mBEEF predicts that Be2Zn2CdSSe4 [Imm2] (remark: doubtful: it includes the strain energy of another functional's geometry) has a ΔE_mix vs. Imm2 Be2Cd3SSe4 and Imm2 Be2Zn3SSe4 of 7.247 meV atom⁻¹.